Calculated properties

P4/nmm LaOBr(001) on Im-3 IrP3(100) was studied in r2SCAN+rVV10, where its work of interfacial separation equals 0.265 J/m2, its minimum atom–atom distance between film and substrate equals 3.34 angstrom and its interface dipole potential step ΔV equals -0.0718 eV. the cubic Ir(110)/hexagonal NbN(101̄0) interface was studied in r2SCAN+rVV10, where its work of interfacial separation equals 3.26 J/m2, its minimum atom–atom distance between film and substrate equals 2.01 angstrom and its work function of the film minus that of the substrate equals -0.390 eV. Within r2SCAN+rVV10, the GeO₂(110) (rutile type)–Ru(0001) interface (remark: this method failed a lab check: a work of adhesion's change between two substrates) is found to have a work of separation (WoS) of 1.69 J/m2, a work of adhesion W_ad (at most 2γ_metal) of 1.69 J/m2 and a contact angle θ of 119 deg. the cubic AgCl(100)/tetragonal Sr₂TiO₄(001) interface was studied in r2SCAN+rVV10, where its work of interfacial separation equals 1.10 J/m2, its minimum atom–atom distance between film and substrate equals 2.36 angstrom and its interface dipole potential step ΔV equals 2.34 eV. Within r2SCAN+rVV10, the cubic AgI(110)/tetragonal HfSiO₄(100) interface, coincidence cell 2 is found to have a work of interfacial separation of 0.261 J/m2, a minimum atom–atom distance between film and substrate of 2.27 angstrom and an interface dipole potential step ΔV of 0.253 eV. the orthorhombic CaCl₂(100)/hexagonal WSe₂(0001) interface was studied in r2SCAN+rVV10, where its work of interfacial separation equals 0.136 J/m2, its minimum atom–atom distance between film and substrate equals 3.52 angstrom and its interface dipole potential step ΔV equals 0.216 eV. Within r2SCAN+rVV10, the hexagonal BaAl₂O₄(0001)/hexagonal WSe₂(0001) interface is found to have a work of interfacial separation of 0.426 J/m2, a minimum atom–atom distance between film and substrate of 2.93 angstrom and an interface dipole potential step ΔV of 0.447 eV. the cubic Ir(100)/orthorhombic VB(010) interface was studied in r2SCAN+rVV10, where its work of interfacial separation equals 6.36 J/m2, its minimum atom–atom distance between film and substrate equals 2.30 angstrom and its work function of the film minus that of the substrate equals 1.79 eV. the cubic NaF(100)/cubic NaCl(100) interface was studied in r2SCAN+rVV10, where its work of interfacial separation equals 0.234 J/m2, its minimum atom–atom distance between film and substrate equals 2.62 angstrom and its interface dipole potential step ΔV equals -0.369 eV. Within r2SCAN+rVV10, the rhombohedral CaSnO₃(011̄2)/hexagonal GaN(101̄0) interface is found to have a work of interfacial separation of 1.29 J/m2 and a minimum atom–atom distance between film and substrate of 1.92 angstrom. Within r2SCAN+rVV10, I41/amd TiO2(101) on F-43m ZnS(110) is found to have a work of interfacial separation of 0.969 J/m2, a minimum atom–atom distance between film and substrate of 2.01 angstrom and an interface dipole potential step ΔV of -0.279 eV. Within r2SCAN+rVV10, the hexagonal NbSe₂(0001)/orthorhombic TlF₃(010) interface (remark: this method failed a lab check: work of separation) is found to have a work of interfacial separation of 0.412 J/m2.